PET-OMat-S (machine-learned potential) predicts that Ge1 Mn2 Si1 in P2_1 has a volume per atom of 12.5 A^3/atom. PET-OMAD-S (machine-learned potential) predicts that Mo1 Si8 Ta2 W1 in Cmm2 has a volume per atom of 13.9 A^3/atom. SevenNet-l3i5 (machine-learned potential) predicts that Ge2 Hf3 O16 Si1 Sn2 in Pmm2 has a volume per atom of 11.4 A^3/atom. DFT (PBE) predicts that C2 Cd1 Co1 O6 in R-3 has a volume per atom of 10.7 A^3/atom. DFT (PBEsol) predicts that SnPbSi2Ge4 in Fmm2 has a volume per atom of 25.4 A^3/atom. MACE-MPA-0 (machine-learned potential) gives As2 Bi1 P1 Pd4 Sr2 in P4mm a volume per atom of 21.4 A^3/atom. DFT (PBEsol) predicts that HfZr2TiO8 in I-4 has a volume per atom of 10.9 A^3/atom. r²SCAN+D3(BJ) predicts that BiSbSeTe2 in P2/m has a volume per atom of 31.9 A^3/atom. DFT (PBEsol) predicts that Al1 Ga1 P1 Sb1 in P3m1 has a volume per atom of 24.5 A^3/atom. EAM (force field) predicts that PtAu in P-6m2 has a volume per atom of 16.1 A^3/atom. r2SCAN meta-GGA predicts that Ga1 In1 P2 in Cm has a volume per atom of 22.9 A^3/atom. DFT (PBEsol) gives PbSn4Se5 in I4/mmm a volume per atom of 26.7 A^3/atom.